First-principles data

tetragonal MgPdPt₂ (P4/mmm) | r2SCAN meta-GGA | reflectance (450 nm): 64 % | reflectance (550 nm): 62 % | reflectance (633 nm): 64 % | reflectance (650 nm): 65 %
monoclinic S₄SnTl₂U (P2/m) | r2SCAN+rVV10 | nearest neighbours (U–S): 2.66 Å | nearest neighbours (Sn–S): 2.86 Å | nearest neighbours (Tl–S): 3.15 Å
rhombohedral La₃Rb₃S₈U (R-3m) | r2SCAN+rVV10 shifted to the HSE06 gap | refractive index at long wavelengths: 2.01 | electronic permittivity: 4.03 | refractive index at 589 nm: 2.08 | birefringence at long wavelengths: 0.150 | birefringence at 589 nm: 0.188 | onset of direct absorption at 1 per μm: 2.66 eV
orthorhombic AgBPt₃ (Imm2) | r2SCAN meta-GGA | absorption of a small sphere in water (400 to 700 nm): 19 μm²/μm³ | absorption of a small sphere in water (700 to 1350 nm): 4.8 μm²/μm³
orthorhombic Cs₂F₄OTi (Cmcm) | r2SCAN meta-GGA | electron density of states mass: 15 m_e | effective density of conduction states at 300 K: 1.5e+21 per cm³ | distance to the next conduction band: 0.00 eV | hole mass: 4.6 m_e | hole density of states mass: 8.6 m_e | effective density of valence states at 300 K: 6.3e+20 per cm³
tetragonal Bi₂La₂PSc₂ (I4/mmm) | r2SCAN+rVV10 | formation energy: -1.2 eV/atom
orthorhombic InMnSe₃Y (Cmcm) | r2SCAN meta-GGA | mean spins with what they induce (Mn): 4.89 μB
orthorhombic Pt₄Zn₉Zr₁₁ (Cmmm) | r2SCAN meta-GGA | electrons per atom (filled shells, Zr 4d): 3.3 | band centre from the Fermi level (filled shells, Zr 4d): -2.11 eV | electrons per atom (filled shells, Pt 5d): 8.8 | band centre from the Fermi level (filled shells, Pt 5d): -4.41 eV | electrons per atom (filled shells, Zn 3d): 9.9 | band centre from the Fermi level (filled shells, Zn 3d): -7.23 eV
monoclinic C₈H₁₂Br₄CuN₆ (P2₁/c) | r2SCAN+rVV10 | energy above hull: 168 meV/atom | cohesive energy: 4.35 eV/atom | density: 2.68 g/cm³
RbKCl2F8 (I-4) | HSE06 hybrid DFT | computed band gap: 5.4 eV
Hf4ZnC2Sb (P-6m2) | r2SCAN meta-GGA | colour CIELAB (L*): 78 | colour CIELAB (a*): 5 | colour CIELAB (b*): 13 | colour CIELAB (C*): 14
rhombohedral BiCsO₈S₂ (R-3) | r2SCAN meta-GGA | hole mass (in the ab plane): 9.7 m_e | hole mass (along c): 12 m_e